First-principles data

We ran DFT (r2SCAN) on rock-salt LaS in Fm-3m and found that its phonon-limited resistivity at 300 K is 17.2 μΩ cm. Experiment gives it a resistivity of 30 μΩ cm (NaCl type).
We ran DFT (r2SCAN) on TiZnAl<sub>2</sub> in P4/mmm and found that its phonon-limited resistivity at 300 K is 6.7 μΩ cm.
When Ni<sub>2</sub>Po<sub>2</sub>Cl in R-3m is calculated with DFT (PBEsol), the phonon-limited resistivity at 300 K is 26.4 μΩ cm.
We ran DFT (r2SCAN) on TiP-type HfAs and found that its phonon-limited resistivity at 300 K is 36.3 μΩ cm.